single Ti-for-Ni substitution 4.3 Å under the terminating Al plane of NiAl(100) | RPBE on rescaled rev-vdW-DF2 geometries (remark: the same calculation in rev-vdW-DF2 missed its lab check on pure metals; the clean slab may be magnetic) | substitution energy of Ti for Ni relative to solid Ti and ferromagnetic bulk Ni: 1.81 eV